Crystal & Space group & Case & Functional & Remark & E_form [eV/atom] \\
\hline
Al5NAs2Sb2 & R3m & - & PBEsol & - & -0.2 \\
Mg3Ru2In2 & R-3m & - & r2SCAN & - & -0.1 \\
In2SiSTe2 & P3m1 & - & HSE06 & - & -0.1 \\
ZnSc4As4S & R3m & - & WC & doubtful: it includes the strain energy of another functional's geometry & -0.8 \\
CsMg2Cd2As3 & P-4m2 & - & PBEsol & - & -0.5 \\
Ti3FeCu & Fmmm & - & PET-OMat-S (machine-learned potential) & - & -0.1 \\
Ga4Al3As3Sb4 & R3m & - & LDA & doubtful: it includes the strain energy of another functional's geometry & -0.2 \\
RhCo2Ni & Pmm2 & - & r2SCAN & doubtful: it includes the strain energy of another functional's geometry & 0.0 \\
NaCaSbCl6 & P312 & - & MS2 & doubtful: it includes the strain energy of another functional's geometry & -1.7 \\
Ir2PtCu & P4/mmm & - & rVV10 & - & 0.2 \\
In2TiCl6 & P-3m1 & - & r2SCAN & doubtful: it includes the strain energy of another functional's geometry & -1.5 \\
NbSiC2 & Pmc21 & - & r2SCAN & - & 0.0 \\
ordered CuGa0.5Al0.5Se2 & Ama2 & - & PBEsol & - & -0.5 \\
YPO4 & P6222 & - & r2SCAN & - & -3.1 \\
LiSnCl3 & P1 & - & WC & doubtful: it includes the strain energy of another functional's geometry & -1.3 \\
CdSnS & P21/m & - & r2SCAN & doubtful: it includes the strain energy of another functional's geometry & -0.2 \\
ordered AgTlS1.5Te0.25Se0.25 & P1 & - & optB88-vdW & doubtful: it includes the strain energy of another functional's geometry & -0.2 \\
FeZn2Al3Ga3 & P-62m & - & LDA & doubtful: it includes the strain energy of another functional's geometry & -0.1 \\
MnFeCo2Ni6 & P21/m & - & SevenNet-l3i5 (machine-learned potential) & - & 0.0 \\
V2Cr2C3 & C2/m & - & r2SCAN & - & -0.3 \\
Fe6CoSi7 & P4/mmm & - & HSE06 & - & 0.0 \\
InSb4Te7 & P-3m1 & - & HSE06 & doubtful: it includes the strain energy of another functional's geometry & -0.1 \\
CdTeMoO6 & P21212 & - & rVV10 & - & -1.7 \\
RuIr4Si5 & Cmmm & - & PBEsol & - & -0.5 \\
NbW2Se6 & Cm & - & rVV10 & - & -0.6 \\
CaAuHg3 & I4mm & - & HSE06 & - & -0.3 \\
NbW4Mo & C2/m & - & MACE-MPA-0 (machine-learned potential) & - & -0.1 \\
TaW2S2Se4 & P3m1 & - & r2SCAN+D3(BJ) & - & -0.8 \\
HfVO4 & C2/m & - & r2SCAN & - & -3.2 \\
ordered LiLuPdSi0.5Ge0.5 & R3m & - & r2SCAN & - & -0.7 \\
MgMn4Se2Te3 & I-4m2 & spins ferromagnetic & r2SCAN & - & -0.8 \\
Sb2Al3PAs4 & Imm2 & - & MACE-MPA-0 (machine-learned potential) & - & -0.1 \\